Calculated properties

HISS predicts that PtMn [P4/mmm] (+2.25% uniaxial strain along [100]) has an energy relative to the unstrained cell of 3.963 meV/atom and a uniaxial stress, positive in tension of 3.433 GPa.

HISS predicts that monoclinic CoNi₈Pt₂ [C2/m, no. 12] (-1% (010) biaxial strain) has a net moment of 0.87 μB/atom.

MACE-MPA-0 (machine-learned potential) predicts that trigonal FeH₆LiNa₂ [P3̄m1, no. 164] has a lowest optical phonon at the zone centre (negative if imaginary) of 123.5 cm⁻¹.

DFT-r2SCAN predicts that monoclinic Co₂ScTi₄Y [Pm, no. 6] (external pressure of 2.5 GPa) (remark: doubtful: the average over energy may be far from the value at the Fermi level itself, and can even change the other way) has a density of states within about 0.2 eV of the Fermi level of 1.187 states/eV per atom.

DFT-PBEsol predicts that rhombohedral BiCs₂I₆In [R3, no. 146] (remark: doubtful: the cell's symmetry or starting geometry may have kept it from a lower structure) has a mean electron mass of 0.12 m_e.

DFT-PBEsol predicts that tetragonal Au₄Ge [P4/nbm, no. 125] has a calculated band gap of 0.00 eV.

r2SCAN+rVV10 gives Re3SSe5 [Cm] a density of 9.009 g/cm³, a mean distance to the nearest neighbour of 2.443 Å, a lattice constant a of 13.94 Å, a lattice constant b of 3.178 Å, a lattice constant c of 8.540 Å and a β of the conventional cell of 106.2 °.

SevenNet-l3i5 (machine-learned potential) predicts that orthorhombic Al₂Cu₄GaInS₈ [Amm2, no. 38] ([100] axis strained uniaxially by -2%) has an energy relative to the unstrained cell of 2.108 meV/atom and a uniaxial stress, positive in tension of -1.716 GPa.

DFT-r2SCAN gives double perovskite barium manganese tungstate [Fm3̄m, no. 225] (remark: not the ground state) a calculated band gap of 0.95 eV.

DFT-r2SCAN gives Sc2In2SbTe3 [Imm2] a density of states within about 0.2 eV of the Fermi level of 0.345 states/eV per atom.

r2SCAN+rVV10 predicts that orthorhombic Cu₂GeSSe₂ [Cmc2₁, no. 36] (remark: doubtful: it includes the strain energy of another functional's geometry) has an energy of formation of -0.33 eV/atom.

DFT-r2SCAN predicts that trigonal BInN₂ [P3m1, no. 156] has a volume of 10.5 Å³/atom.

PET-OMAD-S (machine-learned potential) predicts that tetragonal Hg₂MgSe₅Zn₂ [I4̄m2, no. 119] has a volume of 25.5 Å³/atom.

PET-MAD-S 1.6 (machine-learned potential) gives Ca2OS [I-42d] an elastic constant C11 of 159.7 GPa, an elastic constant C12 of 53.31 GPa, an elastic constant C13 of 38.45 GPa, an elastic constant C33 of 46.60 GPa and an elastic constant C44 of 15.12 GPa.

HLE17 predicts that 2H-WTe2 [P63/mmc] (+1.5% uniaxial strain along [11-20]) has a calculated band gap of 0.91 eV. In experiments on WTe2 (1T', 6-layer polytype), the band gap is 0.06 eV (quantum spin Hall monolayer on bilayer graphene/6H-SiC, scanning tunneling spectroscopy).

GW (G0W0@HSE06) gives orthorhombic AuCsHgSe₂ [Cmme, no. 67] a calculated smallest direct gap of 2.835 eV.